Formula & Space group & System & Method & Remark & ΔH_f [eV/atom] \\
\hline
monoclinic Cu2MgSiS2TeSe & Cm, monoclinic & - & HSE06 & - & -0.7 \\
SrAgAl2Si & Imm2 & - & vdW-DF-C09 & doubtful: it includes the strain energy of another functional's geometry & -0.4 \\
A15 AuZr3 & - & - & optB88-vdW & doubtful: it includes the strain energy of another functional's geometry & -0.4 \\
monoclinic PdNbTe2 & P2_1/c, monoclinic & - & r²SCAN+D3(BJ) & - & -0.5 \\
W3Se4STe & Cm & - & rev-vdW-DF2 & - & -0.5 \\
stannite Ag2CdGeSe4 & I-42m & - & r²SCAN+D3(BJ) & doubtful: it includes the strain energy of another functional's geometry & -0.3 \\
monoclinic CuNiS4 & C2/c, monoclinic & 2D slab, 1 layer thick & rVV10 & - & -0.1 \\
orthorhombic iron(II) selenate & Pmn2_1, orthorhombic & - & BEEF-vdW & not the ground state; doubtful: it includes the strain energy of another functional's geometry & -0.7 \\
orthorhombic NbTaGe & Pnma, orthorhombic & - & rev-vdW-DF2 & doubtful: it includes the strain energy of another functional's geometry & -0.4 \\
orthorhombic Zr4N & Cmce, orthorhombic & - & HSE06 & doubtful: it includes the strain energy of another functional's geometry & -0.8 \\
BaZnO2 & Cmcm & - & optB88-vdW & - & -2.3 \\
Sc5As4S & I4/m & - & r2SCAN & - & -1.8 \\
Fr3Bi & Fm-3m & - & r²SCAN+SOC & doubtful: it includes the strain energy of another functional's geometry & -0.4 \\
monoclinic Ga3InAlP5 & Cm, monoclinic & - & LDA & doubtful: it includes the strain energy of another functional's geometry & -0.4 \\
monoclinic Mn2Pt3Ni3La4Si8 & C2, monoclinic & - & LDA & doubtful: it includes the strain energy of another functional's geometry & -0.8 \\
cubic Ru3CoV4 & Im-3m, cubic & - & RPA@PBEsol & doubtful: it includes the strain energy of another functional's geometry & -0.2 \\